Simulation summary

With r2SCAN with HSE06 band edges, we obtain for a substitutional Fe atom in diamond (carbon) (remark: such peaks were too low in GaN; this method missed its lab check on levels) a luminescence band maximum for radiative capture of a hole by the defect with charge -1 of 3.95 eV. With r2SCAN with HSE06 band edges, we obtain for As replacing Y in C-type yttrium(III) oxide (site 8a, first coordination shell 6 × O, average site–O distance 2.28 Å) (remark: such peaks were too low in GaN) a luminescence band maximum for radiative capture of a hole by the defect with charge -2 of 2.84 eV.